r²SCAN+rVV10 run on monoclinic Pb₄SnGeBr₁₂ (C2/m) finished: mean electron mass = 0.50 electron masses
HSE06 run on orthorhombic SiGe₃C₄ (Amm2) (remark: doubtful) finished: mean electron mass = 0.35 electron masses
LDA run on monoclinic In₃GaTe₂Se₂ (Pm) (remark: doubtful: the gap is so narrow that the bands may be inverted) finished: mean electron mass = 0.07 electron masses
rVV10 run on monoclinic MgB₂F₈ (C2/m) finished: mean electron mass = 0.63 electron masses
SCAN+rVV10 run on monoclinic SnPbGe₁₀S₂Se₁₀ (Cm) (remark: doubtful: the gap is so narrow that the bands may be inverted) finished: mean electron mass = 0.19 electron masses
LDA run on monoclinic ScSbS₃ (P2₁/m), freestanding sheet, 2 layers thick finished: mean electron mass = 0.59 electron masses
SG4 run on monoclinic Hf₃ZrNi₄Ga₂Bi₂ (C2) finished: mean electron mass = 0.51 electron masses
r²SCAN+D3(BJ) run on triclinic BaBi₂F₁₂ (P1̄), freestanding sheet, thickness 1 layer finished: mean electron mass = 1.28 electron masses